{"compound": "FePS", "space_group": "Pmn21", "method": "r2SCAN", "mean Bader basin volume (Fe) [Å³]": 9.4, "mean Bader basin volume (P) [Å³]": 14.8, "mean Bader basin volume (S) [Å³]": 16.2}
{"compound": "Y2ZnSi3", "space_group": "#44", "method": "r2SCAN", "mean Bader basin volume (Y) [Å³]": 15.9, "mean Bader basin volume (Zn) [Å³]": 18.7, "mean Bader basin volume (Si) [Å³]": 21.4}
{"compound": "LaIrAl", "space_group": "Pnma", "method": "r2SCAN", "mean Bader basin volume (La) [Å³]": 21.4, "mean Bader basin volume (Ir) [Å³]": 31.7, "mean Bader basin volume (Al) [Å³]": 9.8}
{"compound": "ErRu2Ge2", "space_group": "#139", "method": "r2SCAN", "mean Bader basin volume (Er) [Å³]": 16.0, "mean Bader basin volume (Ru) [Å³]": 18.9, "mean Bader basin volume (Ge) [Å³]": 16.6}
{"compound": "BaAg2ZnF8", "space_group": "P-1", "method": "r2SCAN", "mean Bader basin volume (Ag) [Å³]": 16.9, "mean Bader basin volume (Ba) [Å³]": 24.5, "mean Bader basin volume (Zn) [Å³]": 8.8, "mean Bader basin volume (F) [Å³]": 14.3}
{"compound": "Ru5Pt", "space_group": "#38", "method": "r2SCAN", "mean Bader basin volume (Ru) [Å³]": 13.4, "mean Bader basin volume (Pt) [Å³]": 15.6}
{"compound": "Ti3IrS6", "space_group": "#148", "method": "r2SCAN", "mean Bader basin volume (Ti) [Å³]": 9.0, "mean Bader basin volume (Ir) [Å³]": 15.6, "mean Bader basin volume (S) [Å³]": 21.4}
{"compound": "ScZr2Pt", "space_group": "#71", "method": "r2SCAN", "mean Bader basin volume (Sc) [Å³]": 11.9, "mean Bader basin volume (Zr) [Å³]": 19.5, "mean Bader basin volume (Pt) [Å³]": 30.3}
{"compound": "AgSe2Br", "space_group": "#14", "method": "r2SCAN+rVV10", "mean Bader basin volume (Ag) [Å³]": 21.0, "mean Bader basin volume (Se) [Å³]": 25.5, "mean Bader basin volume (Br) [Å³]": 33.5}
{"compound": "CrV4Se8", "space_group": "#216", "method": "r2SCAN", "mean Bader basin volume (Cr) [Å³]": 14.1, "mean Bader basin volume (V) [Å³]": 10.4, "mean Bader basin volume (Se) [Å³]": 27.4}
{"compound": "monoclinic CoGe", "space_group": "C2/m", "method": "r2SCAN", "mean Bader basin volume (Co) [Å³]": 11.3, "mean Bader basin volume (Ge) [Å³]": 14.6}
{"compound": "ScNi2RuB", "space_group": "#123", "method": "r2SCAN", "mean Bader basin volume (Sc) [Å³]": 10.0, "mean Bader basin volume (Ni) [Å³]": 13.1, "mean Bader basin volume (Ru) [Å³]": 17.7, "mean Bader basin volume (B) [Å³]": 7.2}
{"compound": "TlZnScCl6", "space_group": "P-31c", "method": "r2SCAN+rVV10", "mean Bader basin volume (Tl) [Å³]": 32.8, "mean Bader basin volume (Zn) [Å³]": 10.3, "mean Bader basin volume (Sc) [Å³]": 9.6, "mean Bader basin volume (Cl) [Å³]": 31.1}
{"compound": "Ca2MgCu3", "space_group": "#166", "method": "r2SCAN", "mean Bader basin volume (Ca) [Å³]": 14.8, "mean Bader basin volume (Mg) [Å³]": 9.4, "mean Bader basin volume (Cu) [Å³]": 25.7}
{"compound": "TiNbMoZn", "space_group": "P4mm", "method": "r2SCAN", "mean Bader basin volume (Ti) [Å³]": 11.0, "mean Bader basin volume (Nb) [Å³]": 16.0, "mean Bader basin volume (Mo) [Å³]": 19.6, "mean Bader basin volume (Zn) [Å³]": 17.3}
{"compound": "AgCuPuO5", "space_group": "#15", "method": "r2SCAN+U", "mean Bader basin volume (Ag) [Å³]": 21.3, "mean Bader basin volume (Cu) [Å³]": 11.4, "mean Bader basin volume (Pu) [Å³]": 13.1, "mean Bader basin volume (O) [Å³]": 13.8}
{"compound": "CaY5Ag4", "space_group": "#123", "method": "r2SCAN", "mean Bader basin volume (Ca) [Å³]": 20.1, "mean Bader basin volume (Y) [Å³]": 23.5, "mean Bader basin volume (Ag) [Å³]": 32.3}
{"compound": "Ca2MnRh2", "space_group": "#71", "method": "r2SCAN", "mean Bader basin volume (Ca) [Å³]": 14.1, "mean Bader basin volume (Mn) [Å³]": 18.5, "mean Bader basin volume (Rh) [Å³]": 28.2}
{"compound": "PuRh2Au", "space_group": "#123", "method": "r2SCAN", "mean Bader basin volume (Pu) [Å³]": 17.0, "mean Bader basin volume (Rh) [Å³]": 16.7, "mean Bader basin volume (Au) [Å³]": 18.8}
{"compound": "Ca3Rh2Sn7", "space_group": "#65", "method": "r2SCAN", "mean Bader basin volume (Ca) [Å³]": 15.2, "mean Bader basin volume (Rh) [Å³]": 24.7, "mean Bader basin volume (Sn) [Å³]": 29.5}
{"compound": "Li4Sc3PuSe8", "space_group": "R-3m", "method": "r2SCAN", "mean Bader basin volume (Li) [Å³]": 4.0, "mean Bader basin volume (Sc) [Å³]": 10.9, "mean Bader basin volume (Pu) [Å³]": 20.3, "mean Bader basin volume (Se) [Å³]": 34.6}
{"compound": "C13H19N3O5", "space_group": "#4", "method": "r2SCAN+rVV10", "mean Bader basin volume (C) [Å³]": 9.1, "mean Bader basin volume (H) [Å³]": 4.4, "mean Bader basin volume (O) [Å³]": 17.7, "mean Bader basin volume (N) [Å³]": 12.9}
{"compound": "Ca2PdIn3", "space_group": "#194", "method": "r2SCAN", "mean Bader basin volume (Ca) [Å³]": 15.4, "mean Bader basin volume (Pd) [Å³]": 27.0, "mean Bader basin volume (In) [Å³]": 28.4}
{"compound": "TiCrPd6", "space_group": "#123", "method": "r2SCAN", "mean Bader basin volume (Ti) [Å³]": 9.4, "mean Bader basin volume (Cr) [Å³]": 11.1, "mean Bader basin volume (Pd) [Å³]": 16.3}